We ran RPBE+D4 on diffusion of the interstitial H along the coincidence interface of C54 TiSi2(001) with two sheets of graphene (matched at 1:4 surface cells, rotated by 0.1°, graphene strained by -2.8% and -3.4%, with a the shortest axis and c the longest) (remark: the same calculation in r2SCAN missed its lab check; an idealized interface) and found that its segregation energy from the same defect in bulk TiSi2 (negative if bound) is -0.62 eV.

When diffusion of the pair of substitutional Cl and a vacancy on Si sites along the (131) twin boundary in C54 TiSi2 (with a the shortest axis and c the longest) is calculated with RPBE (remark: not checked against measurements), the segregation energy from the same defect in bulk TiSi2 (negative if bound) is -1.33 eV.